substitutional N at the Ru site 2.1 Å below the Al/Ru-terminated RuAl(110) surface, N shifts off the site during geometry optimization by RPBE on rescaled rev-vdW-DF2 geometries (remark: the same calculation in rev-vdW-DF2 missed its lab check on pure metals) => substitution energy (N taken from gaseous NH3 minus 3/2 H2, Ru returned to solid Ru) 2.60 eV, segregation energy (from the like site 4.2 Å deep, negative if this site is favored) -0.51 eV
AlN(0001), with OH on three in four of the top Al atoms and H2O on the rest, etch step *Al + *OH + HBr(g) → *Al-Br + H2O(g) (HBr turning OH into H2O), 1.00 nm² cell by r2SCAN+rVV10 (remark: one edge is a state of the slab's back; other bonds change too; the polar slab has an unscreened field; the surface is metastable, as it has a lower form) => highest occupied level of the slab (after the step, with any gaseous product gone, relative to vacuum) -6.88 eV, lowest unoccupied level of the slab (after the step, with any gaseous product gone, relative to vacuum) -3.66 eV
clean Mo(110) surface, reaction [O]* + Mo(CO)6 → [O]Mo(CO)5* + CO at a full inhibitor layer of butanoic acid (bound by nPrCOOH → C4H7O* + O* + ½ H2; 3.9 per nm²), in-plane cell area 1.54 nm² by rev-vdW-DF2//r2SCAN+rVV10 (remark: not checked against measurements; the separated products may be too high) => reaction energy (from the separated reactants to the separated products) 1.06 eV
gas-phase reaction Y(nacnac)3 → Y(nacnac)2 + nacnac, nacnac: N,N'-dimethyl-2,4-pentanediiminato by r2SCAN-D4//PBE0-D3(BJ) (remark: not checked against measurements; the functionals disagree widely) => bond dissociation enthalpy at 298 K 415.0 kJ/mol